{"compound": "HfO₂ (monoclinic, (001) orientation) on SiO₂ (amorphous)", "system": "Si atom (bonded to 3 O at 1.62 to 1.63 Å and 1 Si at 2.60 Å; 1.3 Å from the defect's centre; 3.5 Å into the amorphous SiO2 from the interface) at an O vacancy (charge 0; 3.4 Å into the amorphous SiO2 from the interface) in a stack", "method": "PBEsol ΔSCF on HSE06 geometries", "remark": "atoms' shifts narrowly missed their lab check; one small model of the interface; the frozen core made Si's shifts 12% too large in test molecules", "Si 2p binding energy shift relative to the average inside the defect-free amorphous SiO₂ [eV]": -0.52, "initial-state contribution to the Si 2p core-level shift relative to the mean line position inside defect-free amorphous SiO₂ [eV]": 0.16, "Si 2p CLS, screening part (ref. mean line inside defect-free a-SiO₂) [eV]": -0.68}
{"compound": "Hf₀.₅Zr₀.₅O₂ on SiO₂ (both amorphous)", "system": "Si atom (bonded to 4 O at 1.57 to 1.73 Å; 2.1 Å from the defect's centre; 1.6 Å into the amorphous SiO2 from the interface) at an O vacancy (charge +2; 3.1 Å into the amorphous SiO2 from the interface) in a stack", "method": "HSE06 ΔSCF", "remark": "atoms' shifts narrowly missed their lab check; one small model of the interface; includes a wider rearrangement of the stack; the frozen core made Si's shifts 12% too large in test molecules", "ΔEB(Si 2p) relative to the same atom in the defect-free system [eV]": 0.42}
{"compound": "SiO2 on Si(111)", "system": "Si atom (bonded to 4 O at 1.59 to 1.64 Å; 4.0 Å from the defect's centre; 2.2 Å into the amorphous SiO2 from the interface) at an O dangling bond (backed by one Si) (charge 0; spin moment 1 μB; 4.2 Å into the amorphous SiO2 from the interface) in a stack", "method": "HSE06 ΔSCF", "remark": "atoms' shifts narrowly missed their lab check; one small model of the interface; the mean of any spin-split line; atoms move off their sites; the defect has rebonded away from its first site; the frozen core made Si's shifts 12% too large in test molecules; includes this model's interface dipole", "silicon 2p core-electron binding energy relative to its average inside the Si with the defect absent [eV]": 3.81}
{"compound": "HfO₂/SiO₂ on s-Si₀.₇₅Ge₀.₂₅(001) (pseudomorphic to Si)", "system": "Si atom (bonded to 1 F at 1.68 Å, 1 O at 1.69 Å, 2 Si at 2.47 to 2.61 Å and 1 Ge at 2.47 Å; bonded to the added F; 0.1 Å into the amorphous SiO2 from the Si0.75Ge0.25/SiO2 interface at the channel's upper face) at an O vacancy with added F (charge -1; 0.6 Å into the amorphous SiO2 from the Si0.75Ge0.25/SiO2 interface at the channel's upper face) in a stack", "method": "HSE06 ΔSCF", "remark": "atoms' shifts narrowly missed their lab check; one small model of the interface; the alloy is an ordered stand-in; the frozen core made Si's shifts 12% too large in test molecules; includes this model's interface dipole", "Si 2p core-level shift (CLS) from the mean binding energy inside the Si₀.₇₅Ge₀.₂₅ in the absence of the defect [eV]": 1.34}
{"compound": "SiO₂/Si₀.₅Ge₀.₅(001) strained to Si", "system": "Si atom (bonded to 1 H at 1.48 Å, 2 O at 1.62 to 1.64 Å and 1 Si at 2.30 Å; bonded to the added H; at the interface) at interstitial H (charge -1; 1.0 Å into the amorphous SiO2 from the interface) in a stack", "method": "PBEsol ΔSCF on HSE06 geometries", "remark": "atoms' shifts narrowly missed their lab check; one small model of the interface; the alloy is an ordered stand-in; includes a wider rearrangement of the stack; atoms move off their sites; the frozen core made Si's shifts 12% too large in test molecules", "Si 2p core-level shift (CLS) from the mean binding energy inside the Si₀.₅Ge₀.₅ in the absence of the defect [eV]": 1.27, "initial-state term of the Si 2p XPS chemical shift, measured from the mean peak position within the Si₀.₅Ge₀.₅ layer of the defect-free model [eV]": 0.13, "Si 2p core-level shift due to final-state screening, measured from the interior average of the Si₀.₅Ge₀.₅ with the defect absent [eV]": 1.14}
{"compound": "GaN/Si₃N₄ heterostructure formed on the polar surfaces of GaN", "system": "Si atom (bonded to 4 N at 1.70 to 1.78 Å; 3.4 Å from the defect's centre; 3.2 Å into the amorphous Si3N4 from the interface at the N face (000-1) of GaN) at an N vacancy (charge +1; 4.0 Å into the amorphous Si3N4 from the interface at the N face (000-1) of GaN) in a stack", "method": "HSE06 ΔSCF", "remark": "atoms' shifts narrowly missed their lab check; one small model of the interface; the frozen core made Si's shifts 12% too large in test molecules", "ΔEB(Si 2p) relative to the same atom in the defect-free system [eV]": 1.06}
{"compound": "model 2 of the amorphous SiO₂/amorphous InGaZnO₄ heterostructure", "system": "Si atom (bonded to 4 O at 1.59 to 1.68 Å; 2.3 Å from the defect's centre; 2.5 Å into the amorphous SiO2 from the interface) at interstitial H (charge +1; 2.8 Å into the amorphous SiO2 from the interface) in a stack", "method": "HSE06 ΔSCF", "remark": "atoms' shifts narrowly missed their lab check; one small model of the interface; the frozen core made Si's shifts 12% too large in test molecules", "ΔEB(Si 2p) relative to the same atom in the defect-free system [eV]": 1.55}
{"compound": "Hf0.5Zr0.5O2/SiO2 on Si(001)", "system": "Si atom (bonded to 1 O at 1.70 Å and 2 Si at 2.42 to 2.43 Å; 0.0 Å from the defect's centre; 0.1 Å into the Si from the Si/SiO2 interface at the channel's lower face) at a Si dangling bond (backed by two Si and one O) (charge -1; 0.1 Å into the Si from the Si/SiO2 interface at the channel's lower face) in a stack", "method": "HSE06 ΔSCF", "remark": "atoms' shifts narrowly missed their lab check; one small model of the interface; the frozen core made Si's shifts 12% too large in test molecules", "ΔEB(Si 2p) relative to the same atom in the defect-free system [eV]": -1.63}
{"compound": "amorphous SiO2 on monolayer MoS2", "system": "Si atom (bonded to 4 O at 1.58 to 1.80 Å; 2.7 Å from the defect's centre; 3.8 Å into the amorphous SiO2 from the interface) at an O vacancy (charge +2; 1.8 Å into the amorphous SiO2 from the interface) in a stack", "method": "HSE06 ΔSCF on HSE06+D3(BJ) geometries", "remark": "atoms' shifts narrowly missed their lab check; one small model of the interface; includes a wider rearrangement of the stack; the frozen core made Si's shifts 12% too large in test molecules", "Si 2p binding energy shift relative to the average inside the defect-free amorphous SiO₂ [eV]": 2.13}
{"compound": "HfO2 on Si(001)", "system": "Si atom (bonded to 2 O at 1.61 to 1.76 Å and 2 Si at 2.33 to 2.35 Å; 2.4 Å from the defect's centre; 0.5 Å into the Si from the interface) at an O vacancy with added H (charge +3; 0.5 Å into the amorphous HfO2 from the interface) in a stack", "method": "HSE06 ΔSCF", "remark": "atoms' shifts narrowly missed their lab check; one small model of the interface; includes a wider rearrangement of the stack; atoms move off their sites; the passivant doesn't stay bonded at the defect; the frozen core made Si's shifts 12% too large in test molecules", "silicon 2p core-electron binding energy relative to its average inside the Si with the defect absent [eV]": 2.10}
{"compound": "HfO₂/SiO₂ on s-Si₀.₅Ge₀.₅(001) (pseudomorphic to Si)", "system": "Si atom (bonded to 1 O at 1.65 Å, 1 Cl at 2.07 Å, 1 Si at 2.31 Å and 1 Ge at 2.32 Å; bonded to the added Cl; 0.8 Å into the Si0.5Ge0.5 from the Si0.5Ge0.5/SiO2 interface at the channel's upper face) at a Si dangling bond (backed by one Ge, one O and one Si) with added Cl (charge 0; 0.2 Å into the Si0.5Ge0.5 from the Si0.5Ge0.5/SiO2 interface at the channel's upper face) in a stack", "method": "r2SCAN ΔSCF on HSE06 geometries", "remark": "atoms' shifts narrowly missed their lab check; one small model of the interface; the alloy is an ordered stand-in; the frozen core made Si's shifts 12% too large in test molecules", "Si 2p core-level shift (CLS) from the mean binding energy inside the Si₀.₅Ge₀.₅ in the absence of the defect [eV]": 1.68}
{"compound": "SiO₂/Si₀.₇₅Ge₀.₂₅(001) strained to Si", "system": "Si atom (bonded to 3 Si at 2.33 to 2.34 Å and 1 Ge at 2.39 Å; 2.9 Å from the defect's centre; 7.8 Å into the Si0.75Ge0.25 from the interface) at interstitial H (charge +1; 8.1 Å into the Si0.75Ge0.25 from the interface) in a stack", "method": "PBEsol ΔSCF on HSE06 geometries", "remark": "atoms' shifts narrowly missed their lab check; one small model of the interface; the alloy is an ordered stand-in; the frozen core made Si's shifts 12% too large in test molecules", "Si 2p core-level shift (CLS) from the mean binding energy inside the Si₀.₇₅Ge₀.₂₅ in the absence of the defect [eV]": 0.26, "initial-state term of the Si 2p XPS chemical shift, measured from the mean peak position within the Si₀.₇₅Ge₀.₂₅ layer of the defect-free model [eV]": 0.26, "Si 2p core-level shift due to final-state screening, measured from the interior average of the Si₀.₇₅Ge₀.₂₅ with the defect absent [eV]": 0.00}